Computed values

Crystal	System	Method	Remark	Distance between the attacked P and the leaving O [Å]	P–O distance (attacked atom to the molecule's O) [Å]	O(molecule)–H(transferred) distance [Å]	Distance of the transferred hydrogen atom from the leaving oxygen atom [Å]
B/P co-doped amorphous silica (3 B and 2 P per 14 Si, Si₂₈B₆P₄O₇₅ supercell)	reaction P-O + CH3OH → P-OCH3 + H-O of one molecule with one P-O bond, product structure for a typical bond of length 1.57 Å, where the P under attack has 4 O neighbors and the departing O has 1 P and 1 Si, at 163° to the bond	r2SCAN+rVV10	the glass is a bond-switching model	3.44	1.57	2.87	0.97